First-principles data

HfZrO4 [Pc] | PBEsol+U | hole effective mass (harmonic mean over directions) 1.753 mₑ
CoNiO2 [R-3m], +2.4% biaxial strain in the (11-20) plane, other dimensions held | DFT (PBEsol) | mean density of states in a window of roughly ±0.2 eV centred on E$_{F}$ 0.705 states/eV per atom | mean Fermi velocity ⟨v$_{F}$⟩ 1.277 10⁵ m/s | electron spin polarization in an energy window around E$_{F}$ -96.91 % | maximum local spin moment 2.392 μ_B
tetragonal Li$_{2}$Fe$_{2}$PAs [P4mm, No. 99], spins alternating (110) planes | DFT (PBE) | magnetization M 0.00 μ_B/atom
tetragonal Ni$_{15}$Al$_{4}$ [P4/mmm, No. 123] | DFT (PBEsol) | calculated density 7.764 g/cm^3 | ⟨d$_{NN}$⟩ 2.438 Å | unit-cell parameter a 3.525 Å | cell parameter along the c axis 17.02 Å | mean first-shell distance at the Ni site 2.471 Å
rhombohedral BaCo$_{2}$SbAsO$_{8}$ [R3, No. 146] | revPBE | magnetization M 0.46 μ_B/atom
rhombohedral Ga$_{5}$BN$_{6}$ [R3, No. 146] | MACE-MPA-0+D3(BJ) (machine-learned potential) | G$_{Hill}$ 102.3 GPa | E$_{VRH}$ 257.2 GPa | C$_{11}$ 349.6 GPa | C$_{12}$ 131.7 GPa | C$_{13}$ 77.96 GPa | C$_{33}$ 321.7 GPa
tetragonal ScYN$_{2}$ [P4/mmm, No. 123] | PET-MAD-S 1.6 (machine-learned potential) | lowest ω$_{opt}$(Γ) (< 0 if imaginary) 36.77 cm⁻¹
CaPbZr2O6 [Pmm2] | DFT (PBEsol) | formation enthalpy -2.93 eV per atom